Simulation summary

1. otherwise H-covered Si(001)-2×1, gain peak (mostly the Si-H stretch of SiH bonded to Ge and two Si) in the infrared difference spectrum (after less before, reacting groups only, field normal to the surface, 20 cm-1 line width) of the step GeH4(g) → GeH3* + H* (at the two atoms of one dimer (bare Si and bare Ge)), 2.4 nm² cell: r2SCAN+rVV10 (remark: the product may have lower forms) ω_harm 2154 cm^-1
2. amorphous SiO2 with 4.1 OH per nm², band of the O-H stretch of weakly hydrogen-bonded OH bonded to Si (one mode per cell) at the reacting site after the step O-H* + SiCl4 → O-SiCl3* + HCl, 1.5 nm² cell: rev-vdW-DF2 (remark: such values missed their lab check in r2SCAN+rVV10; one small patch, and a learned potential made the glass; the product may have lower forms) ω_harm 3558 cm^-1